Formula; Space group; Functional; Bulk modulus B_0 [GPa]
Ni3Er2B6; Cmmm; r2SCAN; 202
Fe4Y7C9; C2/m; r2SCAN; 117
InZn5Y6; Immm; r2SCAN; 65
Rh3CoTi4; P4/mmm; r2SCAN; 194
Al5CuIrSr; Imm2; r2SCAN; 84
MoAg3O3F3; R3; r2SCAN; 62
ZnPdRhCa2; Imm2; r2SCAN; 75
Pt3Ni3Ti2; Pmmm; r2SCAN; 235
K2Cu3ZnP3O12F; P21/m; r2SCAN; 47
ZrMg6Y2; P6/mmm; r2SCAN; 46
Zn3RuNb2; P63/mmc; r2SCAN; 176
Ru2NiY4; R-3m; r2SCAN; 88
Ga8FeHo2; P4/mmm; r2SCAN; 81
Cd2PbCl6; P-31m; r²SCAN+rVV10; 40
TiPdTe4; P2/m; r²SCAN+rVV10; 37
Zn2Au2Sr3Sb4; P-3m1; r²SCAN+rVV10; 54